Calculated properties

compound, symmetry, functional, result
NeP2, P-3m1, HSE06 hybrid DFT, calculated direct gap E_g^dir 2.89 eV
Ni7Zn6Ge2, "Fd-3m, #227", r2SCAN meta-GGA, volume 12.2 Å³/atom